silanol-terminated (101) alpha-cristobalite SiO2 with 4.9 Q³ Si-OH sites per nm², ordered monolayer of the silanetriol C8H20O3Si (O-H* + R-Si(OH)3 → O-Si(OH)2R* + H2O, R = octyl) | BEEF-vdW on rev-vdW-DF2 geometries (remark: not checked against measurements; the silanes aren't cross-linked; a small difference, which magnifies errors) | energy change per molecule added on taking the packing density from 2.45 to 4.90 per nm² (negative if energy is released): -0.9 eV
gaseous Hf(NEtMe)4, name: tetrakis(ethylmethylamido)hafnium (TEMAH) | ωB97M-V//ωB97X-D3(BJ) (remark: not checked against measurements) | vertical IP: 7.40 eV | adiabatic ionization energy (AIE): 6.86 eV
In-substituted SiGe (F-43m, Ge-site dopant fraction 6.25%, dopant concentration 1.5×10²¹ cm⁻³), ordered-alloy model without spin-orbit coupling, periodic arrangement of neutral dopant atoms, undoped bulk r2SCAN cell dimensions | HSE06 on r2SCAN geometries (remark: not checked against measurements) | Ec(L) − E_CBM in the undoped host: 0.426 eV
the gas-phase dissociation InMe2(NMe3) → InMe(NMe3) + CH3 | r2SCAN-D4//ωB97X-D3(BJ) (remark: not checked against measurements) | ΔE_diss(0 K): 1.24 eV
the reaction SiN(CH3)2* + H* → HN(CH3)2* + Si* on Si/Ti-terminated C54-TiSi2(131) (axes a < b < c) | rev-vdW-DF2 (remark: this method missed its lab check) | activation energy relative to the separately adsorbed reactants: 1.13 eV
Fe(acac)3 on the hydroxylated α-Al2O3(0001) surface with 15.3 bridging OH per square nanometre, molecular adsorption, coverage 0.73 nm⁻² | r2SCAN+rVV10 | shortest hydrogen bond donated by surface O-H groups, H···O distance: 2.04 Å | largest change in Fe-O bond length on adsorption: 0.037 Å | largest change in C-O bond length on adsorption: 0.011 Å
(10-14) CoCl2, reaction Co* + 2 Cl* + PEt3(g) → Co vacancy + CoCl2(PEt3)(g) at a top Co atom (originally bonded to 5 Cl), 1.49 nm² supercell | r2SCAN+rVV10 (remark: not checked against measurements; another spin state is close in energy) | overall reaction energy, normalized per atom removed: 1.18 eV
F⁻-induced Si–N bond scission in the SiCN model cluster Si(OH)3-NHSi(CH3)3 in water, 3 additional explicit water molecules, 1 M etchant, associative mechanism | ωB97M-V/SMD//B3LYP-D4 (remark: this method missed its lab check; ωB97M-V's Si-N barriers are far below those from measured etch rates) | gas-phase electronic contribution to the activation free energy at 25 °C: -65.8 kJ/mol | implicit solvation contribution to the free energy barrier at 25 °C: 54.0 kJ/mol | zero-point energy contribution to the Gibbs free energy of activation at 25 °C: 11.7 kJ/mol | thermal enthalpy part of the Gibbs energy barrier at 25 °C: -9.1 kJ/mol | -TΔS term in the Gibbs free energy barrier at 25 °C: 77.7 kJ/mol